When N on O's site near the interface of amorphous HfO2 on amorphous InGaZn4O7 (2.9 Å into the amorphous InGaZn4O7 from interface 2, at a site bonded to 1 Ga + 3 Zn) is calculated with HSE (remark: one site in one model; shallow levels aren't counted; includes a wider rearrangement of the stack; a more oxidized form may be more stable; its depth differs with its charge), the stable charge with the Fermi level at the VBM of amorphous InGaZn4O7 is 5 e and the stable charge with the Fermi level at the CBM of amorphous InGaZn4O7 is -1 e.

When C substituting for O near the a-Al2O3/a-InGaZn4O7 interface (depth in a-InGaZn4O7 = 6.6 Å, relative to interface 1) is calculated with HISS (remark: one site in one model; shallow levels aren't counted; a nearby site is lower; a lower state of another sort isn't counted; includes a wider rearrangement of the stack), the stable charge with the Fermi level at the VBM of amorphous InGaZn4O7 is 6 e and the stable charge with the Fermi level at the CBM of amorphous InGaZn4O7 is -2 e.